Calculated properties

[HSE06] V_O defect in the interface region of Si4O5N2 on Si(001), 1.9 Å into the amorphous Si4O5N2 from interface 1, total charge 0, reaction: among the atoms of Si-Si + H2O, a step that breaks Si-Si and O-H and forms Si-H and Si-H (remark: one path at one site in one model; not checked against measurements): E_IS − E(site⁰) − E(H2O, gas) = 0.79 eV, energy change from the isolated neutral site and gaseous H2O to the final state = 1.08 eV
[r2SCAN] regular Si-N bond near the interface of nitrided SiO2 on 4H-SiC(11-20), 0.8 Å into the 4H-SiC from interface 1, total charge 0, reaction: among the atoms of Si-N + H2O, a step that breaks Si-O and O-H and forms Si-O, Si-O and N-H (remark: one path at one site in one model; not checked against measurements): E_IS − E(site⁰) − E(H2O, gas) = 0.01 eV, energy change from the isolated neutral site and gaseous H2O to the final state = 0.60 eV